First-principles data

## ScZrTi2N4 (space group P2/m, No. 10)
r²SCAN results
hyperbolic bandwidth: 0.00 eV
mean ε2 over 800–2500 nm (interband only, no Drude term): 17

## Ir5Ga3 (space group Cmmm)
r²SCAN results
hyperbolic bandwidth: 0.00 eV
mean ε2 over 800–2500 nm (interband only, no Drude term): 49

## In4Sn3Bi2 (space group C2/m, No. 12)
r2SCAN+rVV10 results
hyperbolic bandwidth: 0.00 eV
mean ε2 over 800–2500 nm (interband only, no Drude term): 91

## PdZn3 (space group I4/mmm, No. 139)
r²SCAN results
hyperbolic bandwidth: 0.00 eV
mean ε2 over 800–2500 nm (interband only, no Drude term): 29

## La2NiCuZn4 (space group Amm2, No. 38)
r²SCAN results
hyperbolic bandwidth: 0.00 eV
mean ε2 over 800–2500 nm (interband only, no Drude term): 37

## CaLa2Zn2 (space group Cmcm)
r²SCAN results
hyperbolic bandwidth: 0.00 eV
mean ε2 over 800–2500 nm (interband only, no Drude term): 47

## CrAl4 (space group I4/m, No. 87)
r²SCAN results
hyperbolic bandwidth: 0.00 eV
mean ε2 over 800–2500 nm (interband only, no Drude term): 59

## MgCoAl5 (space group P4/mmm, No. 123)
r²SCAN results
hyperbolic bandwidth: 0.00 eV
mean ε2 over 800–2500 nm (interband only, no Drude term): 45

## BaLaPd2Zn2 (space group P-3m1)
r²SCAN results
hyperbolic bandwidth: 0.00 eV
mean ε2 over 800–2500 nm (interband only, no Drude term): 31

## DyZnGa (space group P63/mmc, No. 194)
r²SCAN results
hyperbolic bandwidth: 0.08 eV
mean ε2 over 800–2500 nm (interband only, no Drude term): 35

## Ca2Zn2Ga (space group C2/m, No. 12)
r²SCAN results
hyperbolic bandwidth: 0.00 eV
mean ε2 over 800–2500 nm (interband only, no Drude term): 34

## Y3Pd5Al (space group Imma, No. 74)
r²SCAN results
hyperbolic bandwidth: 0.00 eV
mean ε2 over 800–2500 nm (interband only, no Drude term): 36